| crystal | method | remark | result |
|---|---|---|---|
| the reaction CH3C(O)O* + O* → CH2C(O)O* + OH* on Ru(10-15) | harmonic transition-state theory on optB88-vdW//rev-vdW-DF2 | the same calculation in rev-vdW-DF2 missed its lab check on barriers; the barrier may be too low, as DFT didn't follow the whole path | base-10 logarithm of the per-site forward rate constant in s⁻¹ at 200 °C and unit coverages -6.6; base-10 logarithm of the per-site forward rate constant in s⁻¹ at 300 °C and unit coverages -3.5; base-10 logarithm of the per-site forward rate constant in s⁻¹ at 400 °C and unit coverages -1.2; log10 of the reverse rate constant in s⁻¹ at 300 °C, per site at unit coverages 2.9 |
| H-transfer step from adsorbed CH<sub>3</sub>C(CH<sub>2</sub>)N to the Mo(111) surface, CH<sub>3</sub>C(CH<sub>2</sub>)N* → CH<sub>3</sub>C(CH)N* + H* | harmonic transition-state theory on RPBE//rev-vdW-DF2 | - | log10 of the rate constant of the forward reaction in s⁻¹ at 200 °C 10.8; log10 of the rate constant of the forward reaction in s⁻¹ at 300 °C 11.2; log10 of the rate constant of the forward reaction in s⁻¹ at 400 °C 11.5; log10 of the reverse rate constant in s⁻¹ at 300 °C, per site at unit coverages 4.7 |